Computed values

PBEsol gives AgGaS2 (P3m1) a calculated direct gap E_g,dir of 1.075 eV. In the lab, AgGaS2 (chalcopyrite, I-42d) shows a band gap of 2.64 eV.